{"formula": "TaC (11-20)", "sg": "P63mc", "case": "slab thickness = 6.9 Å", "xc": "PBE", "workfunction [eV]": 4.32, "observed": "TaC (Fm-3m): work function = 3.8 eV"}
{"formula": "NiPtFeMn (110)", "sg": "P4mm", "case": "slab thickness = 11.4 Å", "xc": "PBEsol", "workfunction [eV]": 4.74}
{"formula": "ordered SnS0.5Se0.5 (11-20)", "sg": "R-3m", "case": "slab thickness = 6.2 Å", "xc": "PBEsol", "workfunction [eV]": 4.17}
{"formula": "C49 TiSi2 (001)", "sg": "Cmcm", "case": "slab thickness = 7.1 Å", "xc": "PBEsol", "workfunction [eV]": 4.49, "observed": "TiSi2 (Fddd): work function = 3.95 eV"}
{"formula": "PtSeTe", "sg": "P3m1", "case": "free-standing 2D crystal, 2-layer stack", "xc": "r²SCAN", "remark": "doubtful", "workfunction [eV]": 5.28}
{"formula": "CuMgAs (001)", "sg": "P4/nmm", "case": "slab thickness = 12.6 Å", "xc": "PBE", "remark": "doubtful", "workfunction [eV]": 3.32}
{"formula": "Cu3Au-type Ni3Pt (111)", "case": "slab thickness = 10.6 Å", "xc": "PBEsol", "workfunction [eV]": 5.30}
{"formula": "BaSi2 (11-20)", "sg": "P6/mmm", "case": "slab thickness = 4.1 Å", "xc": "PBEsol", "workfunction [eV]": 3.34}
{"formula": "CrB2", "case": "(11-20) slab, approximately 7 Å thick, with V on the outermost Cr sites", "xc": "PBEsol", "workfunction [eV]": 5.32}
{"formula": "MoTiPdS6", "sg": "Cm", "case": "free-standing 2D crystal, 1-layer", "xc": "optB88-vdW", "remark": "doubtful", "workfunction [eV]": 5.70}
{"formula": "bcc Cr (110)", "case": "slab thickness = 16.1 Å", "xc": "RPBE", "remark": "doubtful", "workfunction [eV]": 4.40, "observed": "Cr (Im-3m): work function = 4.4 eV (Richardson-Dushman fit, thermionic emission)"}
{"formula": "Fe2SrAs2 (101)", "sg": "I4/mmm", "case": "slab thickness = 7.5 Å", "xc": "PBE", "remark": "doubtful", "workfunction [eV]": 3.45}
{"formula": "LaSbTe (100)", "sg": "P4/nmm", "case": "slab thickness = 10.9 Å", "xc": "LDA", "workfunction [eV]": 4.54}
{"formula": "NbTa2Ge6 (001)", "sg": "C222", "case": "slab thickness = 6.8 Å", "xc": "PBEsol", "workfunction [eV]": 4.44}
{"formula": "L10 VIr (110)", "sg": "P4/mmm", "case": "slab thickness = 9.6 Å", "xc": "r²SCAN", "workfunction [eV]": 4.77}
{"formula": "W2Ti (0001)", "sg": "P-3m1", "case": "slab thickness = 13.7 Å", "xc": "PBEsol", "workfunction [eV]": 4.10}
{"formula": "FeCo", "case": "(001) slab, approx. thickness: 8 Å, orientation: {110} (parent cubic basis)", "xc": "AM05", "workfunction [eV]": 4.64}
{"formula": "Ru (311)", "sg": "Fm-3m", "case": "slab thickness = 11.5 Å", "xc": "PBE", "workfunction [eV]": 4.45, "observed": "Ru (P63/mmc): work function = 4.52 eV (mean of literature values, surface cleanliness less certain)"}
{"formula": "ZrHf2C3 (10-10)", "sg": "P-3m1", "case": "slab thickness = 5.7 Å", "xc": "PBE", "workfunction [eV]": 4.05}
{"formula": "AlCuNi (010)", "sg": "Cm", "case": "slab thickness = 4.1 Å", "xc": "r²SCAN", "workfunction [eV]": 4.37}
{"formula": "PdS2", "sg": "Pbca", "case": "(100) surface, 8.3 Å film", "xc": "PBEsol", "workfunction [eV]": 5.41}
{"formula": "Fe2SeTe", "sg": "Pmmn", "case": "(100) surface, 3.9 Å film", "xc": "LDA", "workfunction [eV]": 4.71}
{"formula": "WHfO4 (100)", "sg": "I-4m2", "case": "slab thickness = 6.0 Å", "xc": "vdW-DF-cx", "workfunction [eV]": 3.79}
{"formula": "epsilon-SnAg3 (100)", "case": "slab thickness = 4.9 Å", "xc": "RPBE", "workfunction [eV]": 4.20}
{"formula": "Sr2Pt2Cd", "sg": "Immm", "case": "(100) surface, 6.8 Å film", "xc": "r²SCAN", "workfunction [eV]": 3.06}
{"formula": "Co3Al4", "sg": "C2/m", "case": "(001) surface, 13.5 Å film", "xc": "PW91", "workfunction [eV]": 4.04}
{"formula": "NiVHfSi2 (100)", "sg": "I-4m2", "case": "slab thickness = 5.6 Å", "xc": "PBE", "workfunction [eV]": 4.24}
{"formula": "NiCoGeSi (100)", "sg": "P21", "case": "slab thickness = 13.7 Å", "xc": "WC", "workfunction [eV]": 4.54}
{"formula": "NiVSi (110)", "sg": "F-43m", "case": "slab thickness = 9.6 Å", "xc": "AM05", "workfunction [eV]": 4.41}
{"formula": "ThSb2", "sg": "P4/nmm", "case": "(100) surface, 10.9 Å film", "xc": "r²SCAN+rVV10", "workfunction [eV]": 4.22}
{"formula": "MoTe2", "case": "free-standing 2D crystal", "xc": "r²SCAN", "workfunction [eV]": 4.68}
{"formula": "löllingite (FeAs2)", "case": "(100) slab, slab thickness = 7.9 Å", "xc": "r²SCAN", "workfunction [eV]": 4.88}